Simulation summary

According to CHGNet 0.3.0 (machine-learned potential), silicon(IV) oxide (space group C2221) (biaxial ε∥ = +1%, (001) plane) has an energy difference ΔE with respect to the unstrained lattice of 0.514 meV per atom and a mean in-plane stress (negative in compression) of 0.510 GPa.